Simulation summary

[LDA] monoclinic Li2HgSnSeTe3 [Cm], uniaxial [010] strain of +2.4%, laterally clamped: energy relative to the unstrained structure = 3.047 meV atom⁻¹, uniaxial stress (tension positive) = 1.396 GPa
[r2SCAN] cubic K2LiAlH6 [Fm-3m], pressurized to 3 GPa: static relative permittivity = 7.7
[r2SCAN] Y2In [P63/mmc], +2.4% uniaxial strain along [1-100]: mean transverse normal strain = -0.877 %
[optB88-vdW] trigonal Li2TiF6 [P-31m]: m_h* (harmonic average over directions) = 2.167 m_e
[r2SCAN] tetragonal ScRh2Cu [P4/mmm]: ab-plane ρ × λ = 6.461 10⁻¹⁶ Ω m², ρλ along the c-axis = 9.703 10⁻¹⁶ Ω m²
[r2SCAN+D3(BJ)] Ba2SeH2 [I4/mmm]: formation energy per atom = -1.33 eV per atom
[LDA] Mo10AlSn [C2/m]: cell volume per atom = 15.4 Å³ per atom
[LDA] InGaZnO4 [Imma]: cell volume per atom = 11.3 Å³ per atom
[LDA+SOC] tetragonal Cs2MgPbSe4 [I-42m]: cell volume per atom = 30.7 Å³ per atom
[r2SCAN] rhombohedral Zr4CN3 [R-3m], pressurized to 9 GPa: lowest ω_opt(Γ) (< 0 if imaginary) = 130.9 cm-1
[r2SCAN] Sr3Ga3Ge2SbO14 [P321], +1.5% biaxial strain in the (0001) plane (remark: without LO-TO splitting): highest phonon wavenumber at q = 0 (without LO–TO splitting) = 822 cm-1
[r2SCAN+D3(BJ)] rhombohedral Mg3Nb2O8 [R-3m]: static relative permittivity = 8.3
[GFN1-xTB (tight binding)] trigonal GeSiC [P3m1], pressurized to 9 GPa: density of electronic states g(E) within roughly 0.2 eV on either side of the Fermi level = 0.228 states/eV per atom
[HSE06] cubic La6LuScO2 [Fm-3m], -0.5% (001) biaxial strain: density of electronic states g(E) within roughly 0.2 eV on either side of the Fermi level = 0.671 states/eV per atom, energy relative to the unstrained structure = 0.404 meV atom⁻¹, average in-plane stress (σ_xx + σ_yy)/2 (tensile > 0) = -0.488 GPa
[r2SCAN+D3(BJ)-ATM] orthorhombic Ba4Pt2ZnCuSb4 [Imm2], uniaxial [001] strain of -3%, laterally clamped: density of electronic states g(E) within roughly 0.4 eV on either side of the Fermi level = 0.231 states/eV per atom, energy relative to the unstrained structure = 10.42 meV atom⁻¹, uniaxial stress (tension positive) = -3.887 GPa
[MACE-MPA-0 (machine-learned potential)] monoclinic InAl6Sb3As4 [C2/m], pressurized to 2 GPa: lowest ω_opt(Γ) (< 0 if imaginary) = 47.72 cm-1
[PET-OMat-S (machine-learned potential)] trigonal LaAgCdSb2 [P3m1]: lowest ω_opt(Γ) (< 0 if imaginary) = 39.72 cm-1
[HISS+SOC] trigonal In8P4As3Sb [P3m1] (remark: doubtful: the gap is so narrow that the bands may be crossed or inverted): theoretical lowest direct band-gap energy E_dir = 0.143 eV
[PBEsol] Pt2PdAl [Fmmm]: formation energy per atom = -0.70 eV per atom
[SevenNet-l3i5 (machine-learned potential)] tetragonal Ti4Cr [I4/m]: formation energy per atom = -0.03 eV per atom
[HLE17] trigonal In2Ga2S3Te [P3m1]: average electron effective mass = 0.25 m_e
[PBEsol] rhombohedral ordered PbS0.25Se0.75 [R3m]: m_h* (harmonic average over directions) = 0.522 m_e
[TM] rhombohedral Ga3AlBP5 [R3m]: theoretical E_g = 0.88 eV
[r2SCAN+rVV10] trigonal GeZr4S3Se7 [P3m1] (remark: doubtful: the gap is so narrow that the bands may be crossed or inverted): theoretical E_g = 0.09 eV
[PBEsol] MgLa2FeS6 [R-3]: calculated density = 4.659 g cm⁻³, mean nearest-neighbour (NN) spacing = 2.408 Å, unit-cell edge length a = 6.825 Å, cell parameter along the c axis = 14.59 Å, average nearest-neighbor distance at the 2-coordinate S site = 2.389 Å
[PET-OMAD-S (machine-learned potential)] rhombohedral MgCdSTe [R3m], +1% (0001) biaxial strain: cell volume per atom = 28.6 Å³ per atom
[HSE06] rhombohedral Mg2NiCu3 [R-3m]: elastic constant C33 = 170.6 GPa, elastic constant C44 = 42.66 GPa, VRH Poisson's ratio = 0.297, polycrystalline longitudinal elastic wave velocity v_l = 5.188 km s⁻¹, speed of sound (shear waves, polycrystal) = 2.786 km s⁻¹, Debye temperature (elastic) = 382.9 K
[r2SCAN] tetragonal AuHg2InTe4 [I-42m]: calculated density = 7.376 g cm⁻³, mean nearest-neighbour (NN) spacing = 2.779 Å, unit-cell edge length a = 6.502 Å, cell parameter along the c axis = 13.03 Å, average nearest-neighbor distance at the 4-coordinate Au site = 2.739 Å
[optB88-vdW] trigonal VMo2S3Se3 [P3m1] (remark: doubtful: it includes the strain energy of another functional's geometry): formation energy per atom = -0.70 eV per atom
[vdW-DF-C09] Ta4Co3 [P6/mmm]: density of electronic states g(E) within roughly 0.2 eV on either side of the Fermi level = 0.934 states/eV per atom
[GW (G₀W₀@r2SCAN)] monoclinic ScInAl2N4 [C2/m], +1.6% (100) biaxial strain, out-of-plane dimension fixed: theoretical E_g = 3.25 eV
[GLLB-SC] tetragonal SiS2: theoretical E_g = 5.35 eV